DFT results

With r2SCAN on HSE06 geometries, we obtain for Be on Si's site next to Ti on Si's site in 4H-SiC (P63mc) (4H polytype, charge 0, spin 1, on the hexagonal site of Si and the quasi-cubic site of Si, about Cs symmetry) (remark: such values missed their lab check; not corrected for spin contamination) a zero-field splitting D (spin-spin part only) of 1978 MHz and a size of the zero-field splitting E (spin-spin part only) of 351 MHz.